First-principles data

Ba2Ga6O11 (Pnnm), lanthanum substituting for barium (La_Ba), site 4g at 0.39 0.64 0, in the growth that favours it most by r²SCAN with HSE06 band edges (remark: further charges may be stable) → defect formation energy of the +1 charge state for EF at the valence band edge -2.84 eV
MgSeO3·2H2O (P2_1/c), at 300 K by r2SCAN → median heat-carrier MFP 23 nm, median relaxation time of heat-carrying phonons 6.5 ps
Ag4P2S7 (C2/c), electron carriers by HSE06 with spin–orbit coupling → Seebeck coefficient (1e+21 cm⁻³ doping, 600 K) -75 μV/K
Ba4Pd3NbO12 (R-3m) by HSE06 → theoretical bandgap energy 0.37 eV
amorphous La20Al20O60 (at.%), gold at an interstitial site (Au_i), mean over sites by HSE06 (remark: this method missed its lab check; a learned potential made the glass; only 3 of 6 sites gave a value) → unrelaxed charge transition level from E_VBM, +3 → +2 in the +3 geometry 3.44 eV, E_CBM − ε_vert(+3→+2) 1.82 eV
FeNiPt2 (P4/mmm) by r²SCAN with spin–orbit coupling → mL(Fe) with spins along the c direction 0.070 Bohr magnetons, mL(Ni) with spins along the c direction 0.046 Bohr magnetons, mL(Pt) with spins along the c direction 0.091 Bohr magnetons, mL(Fe) with spins along the a direction 0.084 Bohr magnetons, mL(Ni) with spins along the a direction 0.019 Bohr magnetons, mL(Pt) with spins along the a direction 0.103 Bohr magnetons
BiMn2O2(PO4) (Pnma), at 300 K by r²SCAN+U → lattice thermal conductivity (κl) along [100] 1.4 W/(m K), b-axis lattice thermal conductivity 2.9 W/(m K), κph ∥ c 1.6 W/(m K)
ZnSe2O5 (Pbcn), Al on Zn's site, in equilibrium with the phases into which the crystal would decompose by r²SCAN with HSE06 band edges → defect formation energy of the +1 charge state for EF at the valence band edge -1.25 eV
BaZn2(PO4)2 (P2_1/c), barium antisite on the zinc site (Ba_Zn), site 4e at 0.43 0.07 0.71, in the growth that favours it most by r²SCAN with HSE06 band edges → defect formation energy of the +1 charge state for EF at the valence band edge 0.37 eV, defect formation energy of the 0 charge state for EF at the valence band edge 1.62 eV
MnNi6Pt5 (Cmmm) by r²SCAN with spin–orbit coupling → MAE density 1.25 MJ/m³, magnetic anisotropy energy (MAE) 0.17 meV per magnetic atom, anisotropy field 3.9 T, magnetic hardness parameter κ 1.57, theoretical (BH)_max 127 kJ/m³
Au2MnAl (P4/mmm) by r2SCAN → Vzz at the Au nucleus -9.44 ×10²¹ V/m², (Vxx − Vyy)/Vzz at the Au site 0.74, magnitude of the Au quadrupole coupling constant 125 MHz, Au NQR frequency ν_NQR (highest line) 67.8 MHz
CeBr3 (Cmcm) by HSE06 → theoretical lowest direct bandgap 3.95 eV